First-principles data

When Bi₂Au₃La₃SbH₃ (space group R3, no. 146) is calculated with HSE06 hybrid DFT, the theoretical E_g is 0.52 eV.
We ran MACE-MPA-0 (machine-learned potential) on In₅Ti₃ (space group Pmmm, no. 47) and found that its G_VRH is 37.75 GPa, its polycrystalline Young's modulus (Hill) is 98.29 GPa, its Hill-averaged Poisson ratio is 0.302, its longitudinal sound velocity v_l (polycrystalline) is 4.239 km s⁻¹, its transverse wave speed c_T in a polycrystalline solid is 2.258 km s⁻¹ and its Debye temperature from elastic wave velocities is 276.1 K.
When Ga₂CuAgTe₂S₂ (space group C2, no. 5) is calculated with r2SCAN meta-GGA, the volume is 24.0 A^3/atom.
When LuCsSSe (space group R3m, no. 160) is calculated with GGA-PBEsol, the theoretical E_g is 1.70 eV.
When PbGe₂Br₆ (space group C2/m, no. 12) is calculated with rVV10 (remark: without LO-TO splitting), the ω_max(Γ) is 167 cm⁻¹.
When GaCd₂LiS₄ (space group I-42m, no. 121) ((001) biaxial strain, ε = -3%) is calculated with GGA-PBEsol, the minimum optical phonon frequency ω_min at the Γ point (imaginary modes negative) is 65.48 cm⁻¹.
We ran PBEsol+D3(BJ) on CdCaH₂O₂F₂ (space group Pm, no. 6) (remark: doubtful: it includes the strain energy of another functional's geometry) and found that its enthalpy of formation is -2.13 eV per atom.
When ordered In₁.₅Ga₀.₅O₃ (space group R3, no. 146) is calculated with HSE06 hybrid DFT, the theoretical E_g is 3.05 eV.
When NiAs-type SnPt (under biaxial strain of +1.5% in the (0001) plane, other dimensions fixed) is calculated with HISS, the theoretical E_g is 0.00 eV. Measurements on unstrained SnPt (B8_1, P63/mmc) find a band gap of 0 eV (a metal, no gap).
When ZrSiC2 (space group P3m1) is calculated with SOGGA11, the Debye temperature from elastic wave velocities is 479.4 K.
We ran r2SCAN meta-GGA on RhMn₅ (space group P-62m, no. 189) and found that its D(E) averaged from about 0.2 eV below to about 0.2 eV above E_F is 1.198 states/eV per atom.
When PtRu (space group P4/mmm, no. 123) (+6.75% [100]/[001] shear strain) is calculated with HSE06 hybrid DFT (remark: without LO-TO splitting), the ω_max(Γ) is 230 cm⁻¹.
When MoNbHf (space group Imma, no. 74) is calculated with GGA-PBEsol, the ρ(300 K) is 20.1 μΩ-cm.
We ran GGA-PBEsol on PtSnTe₄ (space group Imma, no. 74) and found that its Debye temperature from elastic wave velocities is 140.3 K.
When Pb₂Si₂CGe₃ (space group Cm, no. 8) is calculated with DFT-LDA, the D(E) averaged from about 0.4 eV below to about 0.4 eV above E_F is 0.164 states/eV per atom.
We ran GGA-PBEsol on Cd₂RhMg₃ (space group P4/mmm, no. 123) and found that its volume is 18.2 A^3/atom.
When Cu₂ScLuO₂S₂ (space group P4mm, no. 99) is calculated with MACE-MPA-0 (machine-learned potential), the volume is 13.9 A^3/atom.
We ran DSH on ordered Na₃GaAs₁.₅P₀.₅ (space group Cm, no. 8) (in the unit cell of Na₆Al₂As₃P) and found that its theoretical minimum direct energy gap is 1.822 eV.
We ran AK13 on ZrGe₂N₄ (space group R3m, no. 160) and found that its theoretical minimum direct energy gap is 1.369 eV.
When La₂S₂Po (space group C2/m, no. 12) is calculated with r2SCAN meta-GGA, the average high-frequency dielectric constant is 7.129 and the static refractive index n(0) averaged over directions is 2.670.
When SnCs₂Cl₃I (space group I4mm, no. 107) is calculated with DFT-LDA (remark: without LO-TO splitting), the ω_max(Γ) is 179 cm⁻¹.
When Mg₂C₃ (space group C2/m, no. 12) is calculated with HISS, the theoretical E_g is 2.66 eV.
We ran r²SCAN+rVV10 on NiRuSc₂ (space group P4/mmm, no. 123) (remark: doubtful) and found that its Fermi velocity averaged over the Fermi surface is 4.100 10⁵ m/s.
When Al2C (space group P-3m1) is calculated with rVV10, the D(E) averaged from about 0.2 eV below to about 0.2 eV above E_F is 0.150 states/eV per atom and the Fermi velocity averaged over the Fermi surface is 7.287 10⁵ m/s.